{"formula": "bare Ru(0001)", "case": "reaction NiCp2 → C10H9Ni* + H* (by C-H scission; NiCp2 = bis(cyclopentadienyl)nickel), 1.01 nm² cell", "xc": "RPBE//r²SCAN+rVV10", "remark": "not checked against measurements", "ΔE, separated reactants → adsorbed products, annealed surface [eV]": -1.16}
{"formula": "GaN(0001) with 3/4 ML OH and 1/4 ML H2O on the top-layer Ga atoms", "case": "reaction OH* + aniline → NHPh* + H2O, 1.05 nm² slab cell, gas phase at 10 Pa", "xc": "transition-state theory on r²SCAN+rVV10", "remark": "this method missed its lab check on sticking probabilities; other bonds change too; the polar slab has an unscreened field; the slab has a lower form", "log10(r_net / s⁻¹) per site at 150 °C, competing reactions neglected": -7.1, "log10(r_net / s⁻¹) per site at 250 °C, competing reactions neglected": -6.4, "log10(r_net / s⁻¹) per site at 350 °C, competing reactions neglected": -5.9, "log10(r_net / s⁻¹) per site at 450 °C, competing reactions neglected": -5.5}
{"formula": "amorphous multicomponent oxide with In, Ga and Zn cations in a mole ratio of 4:2:3", "case": "In atom (bonded to 6 O; 3.81 Å from the defect) at an O vacancy holding one H (charge +1; as H on metal; the missing O was bonded to 2 In and 2 Ga; nearest metals Ga at 1.8 Å, Ga at 2.1 Å, In at 2.5 Å, In at 2.5 Å and Zn at 3.2 Å)", "xc": "HSE06 on r²SCAN geometries", "remark": "such values missed their lab check, which had only other elements; a learned potential made the glass", "¹¹⁵In quadrupole coupling C_Q (eQV_zz/h) [MHz]": 184}
{"formula": "[Fe(C2O4)3]³⁻(aq)", "case": "distorted octahedral, sextet, ligand bound by 6 carboxyl O; ligand, in any protonation state: oxalate", "xc": "B3LYP-D4/C-PCM with no outer waters", "Fe–O_carboxyl bond distance [Å]": 2.035}
{"formula": "non-crystalline In-Ga oxide of metal composition In:Ga = 2:1", "case": "O atom (bonded to 2 In and 1 Ga; 3.19 Å from the defect) at an O vacancy holding one H (charge -1; as H on metal; the missing O was bonded to 2 In and 1 Ga; nearest metals In at 1.4 Å, In at 1.9 Å, Ga at 2.2 Å, In at 3.4 Å and In at 3.4 Å)", "xc": "LAK on r²SCAN geometries", "remark": "such values missed their lab check; a learned potential made the glass; metals trap two of the electrons, and in HSE06 such forms are almost never as stable as charge +1", "¹⁷O C_Q [MHz]": 3.64}
{"formula": "gaseous Ta(NEt2)⁺", "case": "quartet, rearranged, cation of: (diethylamido)tantalum", "xc": "ωB97X-D3(BJ)", "remark": "a ground state's spin is unsure", "distance between Ta and N [Å]": 1.872}
{"formula": "CH3C(O)NCH2* + O* → CH3C(O)NCH* + OH* step on the (111) surface of Ir", "xc": "optB88-vdW//rev-vdW-DF2", "remark": "not checked against measurements", "reaction energy relative to isolated adsorbed species, without coadsorbate interactions [eV]": 0.53}
{"formula": "BN", "sg": "F-43m", "case": "S on N's site, charge +1, no free-carrier scattering, 1e20 defects/cm³", "xc": "PBEsol (partly with r²SCAN force constants) + T-matrix and Boltzmann transport", "remark": "the same calculation in r2SCAN missed its lab check on dopants that give free carriers", "lattice thermal conductivity κL at 300 K in the mass-only approximation for defect scattering [W/(m K)]": 556}